We ran DFT (PBEsol) on the monoclinic Ag3O4 (010) surface in P21/c (9.2 Å film) and found that its mean distance to the nearest neighbour is 2.000 Å, its distance between the film's outermost nuclei is 7.829 Å and its shortest distance between two atoms is 1.974 Å.
We ran DFT (PBE) on the (10-11) surface of α-Al2O3 in R-3c (7.9 Å film) and found that its ionization potential is 7.32 eV.
When Mn substituting for Cu in CuS2 in Pa-3 (1 in 8) is calculated with DFT (PBE), the density of states within about 0.4 eV of the Fermi level is 0.529 states/eV per atom, the spin polarisation near the Fermi level is -11.18 %, the net spin moment of the cell is 2.563 μB and the largest spin moment on one atom is 2.313 μB.
When the trigonal Hg3Zn2CdS3Se3 (10-10) surface in P31m (12.4 Å film) is calculated with DFT (r2SCAN), the calculated smallest direct gap is 1.325 eV.
We ran DFT-LDA on the tetragonal TaMoN (100) surface in P4/nmm (6.2 Å film) (remark: doubtful: it includes the strain energy of another functional's geometry) and found that its surface energy is 3.73 J/m2.
We ran DFT (PBEsol) on the rhombohedral CuYOS (11-20) surface in R3m (9.5 Å film) and found that its ionization potential is 4.16 eV.
When triclinic Te8I in P1 (middle pair) is calculated with rev-vdW-DF2, the calculated gap between filled and empty levels is 0.000 eV.
When the monoclinic PtPdGeSi (010) surface in P21/m (5.4 Å film) is calculated with DFT (PBEsol), the surface energy is 1.48 J/m2.
We ran PET-OMat-S (machine-learned potential) on monoclinic TiVSi4 in P21/m and found that its volume is 13.7 Å³/atom.
We ran rev-vdW-DF2 on a nanosheet of hexagonal MoSeTe in P63mc (3 layers) and found that its mean distance to the nearest neighbour is 2.610 Å, its height between the outermost atoms is 17.03 Å and its mean spacing of the layers is 6.769 Å.
When the monoclinic Y2Sc2InN5 (100) surface in C2/m (9.6 Å film) is calculated with hybrid DFT (HSE06), the ionization potential is 3.14 eV.
We ran DFT (PBE) on the hexagonal InScS3 (10-10) surface in P63/mmc (14.4 Å film) and found that its mean distance to the nearest neighbour is 2.526 Å, its distance between the film's outermost nuclei is 13.09 Å and its shortest distance between two atoms is 2.388 Å.